a mean-field microkinetic model on optB88-vdW//rev-vdW-DF2 (worse than guessing on published processes) gives thermal ALD of CoSi2 on Co/Si-terminated CoSi2(110) using Co(CH2CHCH2)(CO)3 and then SiH4 (doses: 10 Pa for 2 s then 100 Pa for 10 s, with 5 s purges) (remark: this model missed its lab check; the model has no sink for the precursor's carbon, so any that stays limits growth; no growth of CoSi2, with solid SiC favoured; that may be false, as this functional puts deposition too far uphill; not yet steady) a net Co growth per cycle at 100 °C of 0.00 atoms/nm² and a net Si growth per cycle at 100 °C of 0.00 atoms/nm².